DFT results

Cu3SbTe3Se in Cm was studied in SG4 (remark: doubtful: it includes the strain energy of another functional's geometry), where its enthalpy of mixing ΔH_mix from the I-42m end members Cu3SbSe4 and Cu3SbTe4 equals 5.599 meV atom⁻¹.